Computed values

formula & system & functional & remark & mean Born dynamical charge of Gd [e] & mean Born dynamical charge of Hf [e] & mean Born dynamical charge of O [e] & mean Born dynamical charge of F [e] \\
\hline
tetragonal P42/nmc HfO2 with Gd substituting 12.5% of the cation sites and F substituting 6.25% of the anion sites & σ = 0, single SQS configuration, Hf28Gd4O60F4 & r²SCAN+rVV10 & the tetragonal cell is distorted, and is tetragonal only on average & 4.01 & 5.18 & -2.58 & -1.57 \\